First-principles data

## N diffusion along the Σ9 (221)[1-10] symmetric tilt grain boundary in bcc Mo
r2SCAN meta-GGA results
remark: this method missed its lab check
migration activation energy E_m of the N interstitial along [1-10]: 1.32 eV
migration activation energy E_m of the N interstitial along [11-4]: 2.12 eV

## N diffusion along the coincidence interface of Rh(111) with β-Si3N4(0001), matched at 25:3 surface cells, rotated by 30°, Si3N4 strained by 2% and 2%
DFT (PBEsol) results
remark: the same calculation in r2SCAN missed its lab check; an idealized interface
migration activation energy E_m of the N interstitial along [-101]: 1.33 eV
migration activation energy E_m of the N interstitial along [1-21]: 1.33 eV

## N diffusion along the Σ13 (31-40)[0001] symmetric tilt grain boundary in hcp Ru
DFT (PBEsol) results
remark: the same calculation in r2SCAN missed its lab check
migration activation energy E_m of the N interstitial along [0001]: 0.58 eV
migration activation energy E_m of the N interstitial along [5-720]: 1.91 eV

## N diffusion along the coincidence-site-lattice interface between Cu(111) and Ru(0001), matched at 13:12 surface cells, rotated by 16.1°, Ru strained by -2.7% and -2.7%
r2SCAN meta-GGA results
remark: this method missed its lab check; an idealized interface
migration activation energy E_m of the N interstitial along [-101]: 1.24 eV
migration activation energy E_m of the N interstitial along [1-21]: 1.24 eV